clean Si(001)-(2×1) whose top two atomic layers are Ge, neutral Bi atom on Si's site, 2.36 nm² simulation cell; rev-vdW-DF2//r²SCAN+rVV10 (remark: r2SCAN+rVV10 missed its lab check; may include the trapping of the dopant's carrier; the reference's carrier lies at the surface, so it depends on that one's depth); ΔE_seg (L9 → L3, trough site between dimer rows), <0 favourable: -0.57 eV; layer-9-to-layer-4 segregation energy, inter-row position, negative values favour segregation: -0.35 eV; segregation energy from the ninth to the fourth atomic layer (under a dimer row), negative if favourable: -0.27 eV; sixth-layer segregation energy, referenced to the ninth layer, negative if favourable: -0.11 eV